At the DFT (PBEsol) level, the (100) surface of MgIrP (space group Pnma) (12.7 Å film) shows a surface energy of 1.43 J/m2. At the hybrid DFT (HSE06) level, the (100) surface of W3Mo (space group P4/nmm) (9.4 Å film) shows a density of states within about 0.2 eV of the Fermi level of 0.810 states/eV per atom. At the GW (G₀W₀@r2SCAN) level, an atomically thin sheet of Cr$_2$MnO$_8$ (space group P-3, No. 147) (thickness 1 layer) shows a computed band gap of 3.61 eV. At the DFT (PBEsol) level, RhCo4 (space group P-6m2) shows a lattice constant a of 2.538 Å and a lattice constant c of 20.14 Å.